DFT results

compound; case; method; remark; result
clean (110) surface of Mo; "reaction OMe* → O* + CH3* (ligand's decomposition on a metal; following MeOH → OMe* + H), 1.12 nm² cell"; RPBE//r2SCAN+rVV10; not checked against measurements; reaction energy (negative = exothermic) -1.31 eV
surface reaction Ru(CH₂CHCH₂)(CH₂CCH₂)_ads → Ru(CH₂CHCH₂)_ads + CH₂CCH₂_ads over Ru(0001); -; optB88-vdW//rev-vdW-DF2; this method puts whole depositions too far uphill; reaction energy with each species adsorbed separately 0.03 eV